Calculated properties

[r2SCAN meta-GGA] SrLaN4 (C2): ΔE_f = -0.8 eV/atom
[r2SCAN meta-GGA] La₂Pd₂Ga (Immm): ΔE_f = -0.8 eV/atom
[r²SCAN+rVV10] Ba₂MgAs₂ (P2₁/c): ΔE_f = -1.3 eV/atom
[r²SCAN+U+rVV10] RbCuCrCl₆ (C2): ΔE_f = -1.4 eV/atom